r2SCAN ΔSCF on r2SCAN+rVV10 geometries run on hydroxylated wz-ZnO(0001) (5.6 μ-OH nm⁻²), surface Zn atom (bonded to 4 O; 1.3 Å below the adsorbate-free surface's top heavy atom; one of 2 alike) beside the adsorbed product of the step O-ZnEt* + N2O → O-Zn(OEt)* + N2 (earlier: ZnEt2 binds at O-H and loses Et as C2H6), coverage 0.92 per nm² (remark: its lab check passed, but had no case like this; the slab has an unscreened polarization field; the slab's own field lowers the top's lines by roughly 0.2 eV against the substrate's; the product may have lower forms) finished: core-level Zn 2p3/2 binding-energy shift (relative to the substrate's own line) = 0.38 eV, initial-state part of the Zn 2p3/2 shift (relative to the substrate's own line) = 0.26 eV